Co3PtCu in R3m, no. 160 by SevenNet-0 (machine-learned potential) -> average volume per atom 12.3 Å³ per atom
VNO5 in P4/nmm by r2SCAN+D3(BJ) -> effective mass of electrons 1.90 m₀
HfW4Si3C8 in P3m1, no. 156, (0001) biaxial strain, ε∥ = +3%, ε⊥ = 0 by r²SCAN -> average nearest-neighbor distance ⟨dNN⟩ 1.996 Å, shortest C nearest-neighbour distance 1.949 Å, maximum first-shell bond length around carbon 2.250 Å
SrCaO4 in C2/m, no. 12 by MACE-MPA-0 (machine-learned potential) (remark: doubtful: it relaxed to a cell whose proportions differ from the given one's by over 8%) -> lowest q = 0 optical phonon frequency ν_opt (minus sign if imaginary) 105.2 cm^-1
Sr2LuBiO6 in C2/m, +0.8% biaxial strain in the (010) plane by PET-OMat-S (machine-learned potential) -> strain energy 1.529 meV/atom, mean in-plane stress (negative in compression) 2.001 GPa
Ti3Te in Pm-3n, no. 223 by MS-PBEl -> computed E_gap 0.00 eV
Ba3Sc2Cr2As2O5 in I4/mmm, -1% biaxial strain in the (100) plane by GGA-PBEsol -> average volume per atom 17.0 Å³ per atom
Ba2ULi2S5 in C2/m, no. 12 by r²SCAN (remark: doubtful) -> reciprocal of the direction-averaged inverse hole effective mass 1.825 m₀
LaSc3As4Te4 in Pm, no. 6 by r²SCAN -> E_form -1.19 eV atom⁻¹
MgNi2Te3 in P6322, no. 182, (0001) biaxial strain, ε = +1.6% by GGA-PBEsol -> average volume per atom 20.4 Å³ per atom
MgTaAu6 in P4/mmm, no. 123 by r²SCAN -> E_form -0.07 eV atom⁻¹
PdPt2NiGe2 in P3m1, +1.5% uniaxial strain along [1-100] by r²SCAN -> unit-cell parameter a 4.046 Å, c-axis length 6.469 Å, theoretical density 12.83 g cm⁻³, average nearest-neighbor distance ⟨dNN⟩ 2.450 Å, shortest Pt nearest-neighbour distance 2.474 Å, maximum first-shell bond length around platinum 3.021 Å
SrNa2S2 in P-3m1, no. 164, constrained to the SrAg2S2 lattice by HSE06 -> computed E_gap 4.37 eV
CaLa2RhO6 in R-3, no. 148 by MACE-MPA-0 (machine-learned potential) -> modulus of rigidity (Hill average) 37.90 GPa, Young's modulus (Voigt–Reuss–Hill average) 101.5 GPa, elastic stiffness coefficient c11 184.4 GPa, elastic stiffness coefficient c12 88.20 GPa, elastic stiffness coefficient c13 65.26 GPa, elastic stiffness coefficient c33 148.3 GPa
2H-BaNiO3, (0001) biaxial strain, ε = -2% by GGA-PBEsol -> computed E_gap 0.91 eV
SnSb2O6 in P-31m, no. 162 by MACE-MPA-0 (machine-learned potential) -> average volume per atom 14.9 Å³ per atom